First-principles data

Task: estimate the HSE06+D3 result for Bi₂Sb₄SeTe₈ (P3m1) (under +4.5% shear between [11̄00] and [112̄0]).
Answer: mean NN distance 2.973 angstrom, shortest Bi nearest-neighbour distance 3.013 angstrom and longest Bi–neighbour distance in the first coordination sphere 3.225 angstrom

Task: estimate the PET-OMat-S (machine-learned potential) result for CaAuBi (P4/nmm).
Answer: c44 8.03 GPa, Poisson's ratio (Hill) 0.384, aggregate compressional wave velocity V_P 2.433 km s⁻¹, isotropic aggregate V_S 1.058 km s⁻¹ and Debye temperature from elastic constants 117.0 K

Task: estimate the LDA result for CrCo₂Ni₉ (P4/mmm) (remark: without LO-TO splitting).
Answer: highest-frequency Γ mode without LO–TO splitting 299 cm⁻¹

Q: What does r²SCANh give for K₂MnSe₂ (Ibam) (remark: not the ground state)?
A: The net spin moment is 1.00 μB/atom.

Task: estimate the PBEsol result for Cr₄ZrSe₈ (P3̄m1) (lattice fixed to that of Cr₄TiSe₈).
Answer: net spin moment 0.81 μB/atom

Q: What does HLE17 give for Mg2CdZnTe4 (Cm) (-1.5% uniaxial strain along [001], other dimensions held)?
A: The m_e* is 0.20 m_0.

Q: What does r²SCAN+rVV10 give for AuInSnTe₄ (I4̄)?
A: The directionally averaged hole effective mass (harmonic mean) is 0.146 m_0.

Task: estimate the r²SCAN result for Pb₂SnTi₃O₉ (P4/mmm) (at p = 4 GPa).
Answer: mean atomic volume 11.9 Å^3/atom

Q: What does r²SCAN+D3(BJ) give for BiSe₂ (R3̄m)?
A: The calculated density is 7.410 g/cm^3, the mean NN distance is 2.891 angstrom, the cell parameter a is 4.036 angstrom, the unit-cell edge length c is 34.97 angstrom and the mean Bi-site bond distance (CN = 6) is 2.891 angstrom.

Q: What does PBEsol give for Pb₅Se₆ (C2/m)?
A: The N(E) within ~0.4 eV of E_F is 0.560 states/eV per atom.

Task: estimate the r²SCAN result for Hf3TaFe4 (P4/mmm).
Answer: mean atomic volume 15.1 Å^3/atom

Task: estimate the PET-OMat-S (machine-learned potential) result for Fe₂TeSeS₂ (Pm).
Answer: bulk elastic modulus 119 GPa